gas-phase dissociation GaH(NMe3) → Ga(NMe3) + H
functional: PBE0-D3(BJ)//ωB97X-D3(BJ)
remark: not checked against measurements
bond cleavage energy at 0 K: 2.75 eV

RhI(CO)2 → Rh(CO)2 + I (gas phase)
functional: r2SCAN-D4//ωB97X-D3(BJ)
remark: not checked against measurements
bond cleavage energy at 0 K: 2.75 eV

dissociation of gaseous La(SH) into La and SH
functional: B2GP-PLYP-D3(BJ)//ωB97X-D3(BJ)
remark: not checked against measurements; spin-contaminated; an atom's spin-orbit lowering may be too small
bond cleavage energy at 0 K: 3.91 eV

the gas-phase dissociation CHF2CF2 → C2HF3 + F, parent molecule: 1,1,2,2-tetrafluoroethyl radical
functional: r2SCAN-D4//ωB97X-D3(BJ)
remark: not checked against measurements
bond cleavage energy at 0 K: 2.75 eV

dissociation of gaseous B(CF3) into B and CF3
functional: CCSD(T)//ωB97X-D3(BJ)
remark: not checked against measurements
bond cleavage energy at 0 K: 3.38 eV

the gas-phase dissociation SiEt2Cl2 → SiEtCl2 + C2H5
functional: B2GP-PLYP-D3(BJ)//ωB97X-D3(BJ)
remark: not checked against measurements
bond cleavage energy at 0 K: 3.73 eV

the gas-phase dissociation Ni(CO)2(PMe3) → Ni(CO)(PMe3) + CO
functional: B2GP-PLYP-D3(BJ)//ωB97X-D3(BJ)
remark: not checked against measurements
bond cleavage energy at 0 K: 1.81 eV

InCl2(PH3) → InCl(PH3) + Cl (gas phase)
functional: CCSD(T)//ωB97X-D3(BJ)
remark: not checked against measurements
bond cleavage energy at 0 K: 2.03 eV

SnH2Cl2 → SnHCl2 + H (gas phase)
functional: CCSD(T)//ωB97X-D3(BJ)
remark: not checked against measurements
bond cleavage energy at 0 K: 3.08 eV

gas-phase dissociation InPhCl2 → InCl2 + Ph
functional: PBE0-D3(BJ)//ωB97X-D3(BJ)
remark: not checked against measurements
bond cleavage energy at 0 K: 2.97 eV

gas-phase dissociation Co(NMe2)2 → Co(NMe2) + NMe2
functional: ωB97M-V//ωB97X-D3(BJ)
remark: not checked against measurements; a ground state's spin is unsure; spin-contaminated
bond cleavage energy at 0 K: 2.86 eV

gas-phase dissociation SeEtCl → SeEt + Cl
functional: B2GP-PLYP-D3(BJ)//ωB97X-D3(BJ)
remark: not checked against measurements
bond cleavage energy at 0 K: 2.61 eV

SCl + SCl dissociation channel of the isolated S2Cl2 molecule, parent molecule: disulfur dichloride
functional: CCSD(T)//ωB97X-D3(BJ)
remark: not checked against measurements
bond cleavage energy at 0 K: 2.59 eV

GeH2 + GeH2 dissociation channel of the isolated Ge2H4 molecule, parent molecule: digermene
functional: CCSD(T)//ωB97X-D3(BJ)
remark: not checked against measurements
bond cleavage energy at 0 K: 1.91 eV

Mo(CO)3(g) dissociating to Mo(CO)2(g) and CO(g)
functional: r2SCAN-D4//ωB97X-D3(BJ)
remark: not checked against measurements; a ground state's spin is unsure
bond cleavage energy at 0 K: 2.80 eV

the gas-phase dissociation TaF5(CO) → TaF4(CO) + F
functional: ωB97M-V//ωB97X-D3(BJ)
remark: not checked against measurements
bond cleavage energy at 0 K: 5.98 eV

gas-phase dissociation Ti(C5Me5)(OMe)3 → Ti(OMe)3 + C5Me5
functional: B2GP-PLYP-D3(BJ)//ωB97X-D3(BJ)
remark: not checked against measurements
bond cleavage energy at 0 K: 3.28 eV

the gas-phase dissociation Ca(allyl)2 → Ca(allyl) + allyl
functional: ωB97M-V//ωB97X-D3(BJ)
remark: not checked against measurements
bond cleavage energy at 0 K: 2.62 eV

the gas-phase dissociation Ti(OH) → Ti + OH
functional: CCSD(T)//ωB97X-D3(BJ)
remark: not checked against measurements; a ground state's spin is unsure
bond cleavage energy at 0 K: 4.37 eV

CH3 + CH3 dissociation channel of the isolated C2H6 molecule, parent molecule: ethane
functional: CCSD(T)//ωB97X-D3(BJ)
remark: not checked against measurements
bond cleavage energy at 0 K: 3.77 eV

SiH2FBr → SiHFBr + H (gas phase)
functional: r2SCAN-D4//ωB97X-D3(BJ)
remark: not checked against measurements
bond cleavage energy at 0 K: 3.73 eV

BH2(NCO) → BH(NCO) + H (gas phase)
functional: PBE0-D3(BJ)//ωB97X-D3(BJ)
remark: not checked against measurements
bond cleavage energy at 0 K: 4.16 eV

the gas-phase dissociation SiF(OMe)3 → Si(OMe)3 + F
functional: ωB97M-V//ωB97X-D3(BJ)
remark: not checked against measurements
bond cleavage energy at 0 K: 7.10 eV

gas-phase dissociation WOF4(OMe2) → WOF4 + Me2O
functional: r2SCAN-D4//ωB97X-D3(BJ)
remark: not checked against measurements
bond cleavage energy at 0 K: 0.88 eV